Within DFT (PBE), V2O3 (R-3m, rhombohedral) (+1.6% biaxial (0001) strain at constant perpendicular cell length) is found to have an electronic density of states near the Fermi level (within about 0.2 eV) of 0.448 states/eV per atom.

Within DFT (PBEsol), ordered Mg0.25Zn0.75S0.5Se0.5 (Cm, monoclinic) is found to have a formation energy from the elements of -0.85 eV/atom.

ordered Ge0.25Si0.75 (P3m1, trigonal) (-2% biaxial strain parallel to (10-10)) was studied in DFT-LDA, where its softest optical mode frequency at q = 0 (negative if unstable) equals 76.05 cm^-1.

ordered GeS0.125Te0.875 (Pmmm, orthorhombic) was studied in PET-OMAD-S (machine-learned potential), where its softest optical mode frequency at q = 0 (negative if unstable) equals -117.1 cm^-1.